First-principles data

According to scalar-relativistic ωB97M-V, the lanthanum–bismuth neutral-atom pair in isolation (lowest electronic state found, unrestricted calculation) (remark: unlike r2SCAN's) has a net number of unpaired electrons at 0.7 Å of 4 and a net number of unpaired electrons at 2.2 Å of 0.00.
According to scalar-relativistic r2SCAN, the iron–iridium neutral-atom pair in isolation (lowest electronic state found, unrestricted calculation) has a net number of unpaired electrons at 1.3 Å of 1, a net number of unpaired electrons at 1.4 Å of 1, a net number of unpaired electrons at 1.5 Å of 5, a net number of unpaired electrons at 1.6 Å of 5, a net number of unpaired electrons at 1.8 Å of 5 and a net number of unpaired electrons at 2 Å of 5.
According to scalar-relativistic MP2, an isolated pair of neutral F and Lu atoms (lowest electronic state found, spin-unrestricted) (remark: unlike r2SCAN's) has a net number of unpaired electrons at 0.45 Å of 2, a net number of unpaired electrons at 0.5 Å of 2, a net number of unpaired electrons at 0.6 Å of 2 and a net number of unpaired electrons at 0.7 Å of 2.
According to scalar-relativistic r2SCAN, an isolated pair of neutral Ti and W atoms (lowest electronic state found, spin-unrestricted) has a net number of unpaired electrons at 1.3 Å of 0.00, a net number of unpaired electrons at 1.4 Å of 0.00, a net number of unpaired electrons at 1.5 Å of 2, a net number of unpaired electrons at 1.6 Å of 2 and a net number of unpaired electrons at 2 Å of 2.
According to scalar-relativistic PBE0, the sulfur–titanium neutral-atom pair in isolation (lowest electronic state found, unrestricted calculation) (remark: unlike r2SCAN's) has a net number of unpaired electrons at 0.35 Å of 2, a net number of unpaired electrons at 1.2 Å of 2, a net number of unpaired electrons at 1.3 Å of 0.00, a net number of unpaired electrons at 1.4 Å of 0.00 and a net number of unpaired electrons at 1.5 Å of 0.00.
According to scalar-relativistic r2SCAN, the sodium–titanium neutral-atom pair in isolation (lowest electronic state found, unrestricted calculation) has a net number of unpaired electrons at 0.9 Å of 1, a net number of unpaired electrons at 1 Å of 3, a net number of unpaired electrons at 1.1 Å of 3, a net number of unpaired electrons at 1.2 Å of 3, a net number of unpaired electrons at 1.3 Å of 3 and a net number of unpaired electrons at 1.4 Å of 3.
At the scalar-relativistic r2SCAN level, the sulfur–zinc neutral-atom pair in isolation (lowest electronic state found, unrestricted calculation) shows a net number of unpaired electrons at 1.1 Å of 0.00, a net number of unpaired electrons at 1.2 Å of 0.00, a net number of unpaired electrons at 1.3 Å of 0.00, a net number of unpaired electrons at 1.4 Å of 0.00, a net number of unpaired electrons at 1.5 Å of 0.00 and a net number of unpaired electrons at 1.6 Å of 0.00.
According to scalar-relativistic Hartree-Fock, the bromine–thallium neutral-atom pair in isolation (lowest electronic state found, unrestricted calculation) (remark: unlike r2SCAN's) has a net number of unpaired electrons at 0.45 Å of 2, a net number of unpaired electrons at 0.5 Å of 2 and a net number of unpaired electrons at 0.7 Å of 0.00.
At the scalar-relativistic r2SCAN level, an isolated pair of neutral F and Cs atoms (lowest electronic state found, spin-unrestricted) shows a net number of unpaired electrons at 0.5 Å of 2, a net number of unpaired electrons at 0.6 Å of 0.00, a net number of unpaired electrons at 0.7 Å of 0.00, a net number of unpaired electrons at 0.8 Å of 0.00, a net number of unpaired electrons at 0.9 Å of 0.00 and a net number of unpaired electrons at 1 Å of 0.00.
At the scalar-relativistic Hartree-Fock level, the beryllium–tin neutral-atom pair in isolation (lowest electronic state found, unrestricted calculation) (remark: unlike r2SCAN's) shows a net number of unpaired electrons at 0.25 Å of 2.
At the scalar-relativistic r2SCAN level, the potassium–hafnium neutral-atom pair in isolation (lowest electronic state found, unrestricted calculation) shows a net number of unpaired electrons at 2.2 Å of 3, a net number of unpaired electrons at 2.4 Å of 3, a net number of unpaired electrons at 2.6 Å of 3, a net number of unpaired electrons at 2.8 Å of 3 and a net number of unpaired electrons at 3 Å of 3.
At the scalar-relativistic MP2 level, the titanium–copper neutral-atom pair in isolation (lowest electronic state found, unrestricted calculation) (remark: less sure, as one determinant describes the pair poorly; unlike r2SCAN's) shows a net number of unpaired electrons at 1.2 Å of 1.
At the scalar-relativistic r2SCAN level, the niobium–antimony neutral-atom pair in isolation (lowest electronic state found, unrestricted calculation) shows a net number of unpaired electrons at 1.4 Å of 2, a net number of unpaired electrons at 1.5 Å of 4, a net number of unpaired electrons at 1.6 Å of 4, a net number of unpaired electrons at 1.8 Å of 4, a net number of unpaired electrons at 2 Å of 2 and a net number of unpaired electrons at 2.2 Å of 2.
According to scalar-relativistic ωB97M-V, the aluminum–arsenic neutral-atom pair in isolation (lowest electronic state found, unrestricted calculation) (remark: unlike r2SCAN's) has a net number of unpaired electrons at 0.3 Å of 0.00 and a net number of unpaired electrons at 0.35 Å of 0.00.
At the scalar-relativistic Hartree-Fock level, an isolated pair of neutral Li atoms (lowest electronic state found, spin-unrestricted) (remark: unlike r2SCAN's) shows a net number of unpaired electrons at 0.125 Å of 4, a net number of unpaired electrons at 0.4 Å of 2, a net number of unpaired electrons at 0.45 Å of 2, a net number of unpaired electrons at 1.4 Å of 2, a net number of unpaired electrons at 1.5 Å of 2 and a net number of unpaired electrons at 1.6 Å of 2.
At the scalar-relativistic CCSD(T) level, the carbon–lanthanum neutral-atom pair in isolation (lowest electronic state found, unrestricted calculation) (remark: unlike r2SCAN's) shows a net number of unpaired electrons at 0.25 Å of 1.
At the scalar-relativistic r2SCAN level, the fluorine–sodium neutral-atom pair in isolation (lowest electronic state found, unrestricted calculation) shows a net number of unpaired electrons at 0.5 Å of 0.00, a net number of unpaired electrons at 0.6 Å of 0.00, a net number of unpaired electrons at 0.7 Å of 0.00, a net number of unpaired electrons at 0.8 Å of 0.00, a net number of unpaired electrons at 0.9 Å of 0.00 and a net number of unpaired electrons at 1.1 Å of 0.00.
According to scalar-relativistic r2SCAN, the selenium–xenon neutral-atom pair in isolation (lowest electronic state found, unrestricted calculation) has a net number of unpaired electrons at 2.4 Å of 0.00, a net number of unpaired electrons at 2.6 Å of 0.00, a net number of unpaired electrons at 2.8 Å of 2, a net number of unpaired electrons at 3 Å of 2, a net number of unpaired electrons at 3.25 Å of 2 and a net number of unpaired electrons at 3.5 Å of 2.
At the scalar-relativistic r2SCAN level, the helium–rhenium neutral-atom pair in isolation (lowest electronic state found, unrestricted calculation) shows a net number of unpaired electrons at 0.35 Å of 3, a net number of unpaired electrons at 0.4 Å of 3, a net number of unpaired electrons at 0.45 Å of 3, a net number of unpaired electrons at 0.5 Å of 1, a net number of unpaired electrons at 0.6 Å of 1 and a net number of unpaired electrons at 0.7 Å of 1.
At the scalar-relativistic LDA level, an isolated pair of neutral I and Bi atoms (lowest electronic state found, spin-unrestricted) (remark: unlike r2SCAN's) shows a net number of unpaired electrons at 0.6 Å of 2.
According to scalar-relativistic r2SCAN, the neon–osmium neutral-atom pair in isolation (lowest electronic state found, unrestricted calculation) has a net number of unpaired electrons at 2 Å of 4, a net number of unpaired electrons at 2.2 Å of 4, a net number of unpaired electrons at 2.4 Å of 4, a net number of unpaired electrons at 2.6 Å of 4, a net number of unpaired electrons at 2.8 Å of 4 and a net number of unpaired electrons at 3 Å of 4.
At the scalar-relativistic r2SCAN level, the chromium–antimony neutral-atom pair in isolation (lowest electronic state found, unrestricted calculation) (remark: spin-contaminated, so the true ground state's may differ) shows a net number of unpaired electrons at 2.2 Å of 3 and a net number of unpaired electrons at 2.4 Å of 3.
According to scalar-relativistic r2SCAN, an isolated pair of neutral He and Nb atoms (lowest electronic state found, spin-unrestricted) has a net number of unpaired electrons at 0.3 Å of 5, a net number of unpaired electrons at 0.35 Å of 5, a net number of unpaired electrons at 0.4 Å of 5, a net number of unpaired electrons at 0.45 Å of 5, a net number of unpaired electrons at 0.5 Å of 5 and a net number of unpaired electrons at 0.6 Å of 5.
At the scalar-relativistic Hartree-Fock level, the magnesium–scandium neutral-atom pair in isolation (lowest electronic state found, unrestricted calculation) (remark: unlike r2SCAN's) shows a net number of unpaired electrons at 0.8 Å of 5, a net number of unpaired electrons at 1.4 Å of 1, a net number of unpaired electrons at 1.5 Å of 1, a net number of unpaired electrons at 1.6 Å of 1, a net number of unpaired electrons at 2.2 Å of 1 and a net number of unpaired electrons at 2.4 Å of 1.
At the scalar-relativistic Hartree-Fock level, the technetium–silver neutral-atom pair in isolation (lowest electronic state found, unrestricted calculation) (remark: unlike r2SCAN's) shows a net number of unpaired electrons at 0.6 Å of 4, a net number of unpaired electrons at 0.7 Å of 4, a net number of unpaired electrons at 0.8 Å of 4, a net number of unpaired electrons at 1.8 Å of 6, a net number of unpaired electrons at 2 Å of 6 and a net number of unpaired electrons at 2.2 Å of 6.
At the scalar-relativistic MP2 level, the molybdenum–iridium neutral-atom pair in isolation (lowest electronic state found, unrestricted calculation) (remark: unlike r2SCAN's) shows a net number of unpaired electrons at 0.45 Å of 5, a net number of unpaired electrons at 1.8 Å of 1 and a net number of unpaired electrons at 2 Å of 1.
At the scalar-relativistic MP2 level, the phosphorus–titanium neutral-atom pair in isolation (lowest electronic state found, unrestricted calculation) (remark: unlike r2SCAN's) shows a net number of unpaired electrons at 0.9 Å of 1, a net number of unpaired electrons at 1.2 Å of 3, a net number of unpaired electrons at 1.3 Å of 1, a net number of unpaired electrons at 1.4 Å of 1 and a net number of unpaired electrons at 1.5 Å of 1.
According to scalar-relativistic ωB97M-V, an isolated pair of neutral Li and Cl atoms (lowest electronic state found, spin-unrestricted) (remark: unlike r2SCAN's) has a net number of unpaired electrons at 0.1 Å of 0.00.
According to scalar-relativistic MP2, the oxygen–rhodium neutral-atom pair in isolation (lowest electronic state found, unrestricted calculation) (remark: unlike r2SCAN's) has a net number of unpaired electrons at 1.1 Å of 1 and a net number of unpaired electrons at 1.2 Å of 1.
At the scalar-relativistic LDA level, the barium–tantalum neutral-atom pair in isolation (lowest electronic state found, unrestricted calculation) (remark: unlike r2SCAN's) shows a net number of unpaired electrons at 1.3 Å of 1, a net number of unpaired electrons at 1.8 Å of 1, a net number of unpaired electrons at 2 Å of 1 and a net number of unpaired electrons at 2.2 Å of 1.
At the scalar-relativistic Hartree-Fock level, the nickel–barium neutral-atom pair in isolation (lowest electronic state found, unrestricted calculation) (remark: unlike r2SCAN's) shows a net number of unpaired electrons at 0.4 Å of 2, a net number of unpaired electrons at 0.6 Å of 2 and a net number of unpaired electrons at 2 Å of 2.
According to scalar-relativistic Hartree-Fock, the sodium–germanium neutral-atom pair in isolation (lowest electronic state found, unrestricted calculation) (remark: unlike r2SCAN's) has a net number of unpaired electrons at 0.25 Å of 3, a net number of unpaired electrons at 0.3 Å of 3, a net number of unpaired electrons at 0.7 Å of 3, a net number of unpaired electrons at 0.8 Å of 3, a net number of unpaired electrons at 0.9 Å of 3 and a net number of unpaired electrons at 1 Å of 3.